At the GGA-PBEsol level, S-for-Ti substitution at the (101) twin interface in TiSi<sub>2</sub> with the C54 structure (one solute atom per 0.80 nm², with a the shortest axis and c the longest) (remark: not checked against measurements) shows a solute segregation energy to the energetically preferred site from a substitutional site in bulk TiSi<sub>2</sub> (negative if bound) of -0.37 eV.